Calculated properties

Formula; Space group; Case; Method; Remark; Result
Li3TlTiS4; P-43m; Nb on Ti's site, in the growth that favours it most; r2SCAN+rVV10 with HSE06 band edges; -; "defect formation energy at the valence band maximum (q = +1) -1.20 eV; defect formation energy at the valence band maximum (q = 0) 1.42 eV; defect formation energy at the valence band maximum (q = -1) 4.66 eV"
BeMgP₄Sn₂; #82; Mg vacancy (V_Mg), Δμ at the growth limit of lowest defect ΔH_f; r2SCAN with HSE06 band edges; further charges may be stable; "defect formation energy at the valence band maximum (q = +2) 1.11 eV; defect formation energy at the valence band maximum (q = +1) 1.52 eV; defect formation energy at the valence band maximum (q = 0) 2.29 eV; defect formation energy at the valence band maximum (q = -1) 3.51 eV; defect formation energy at the valence band maximum (q = -2) 4.45 eV"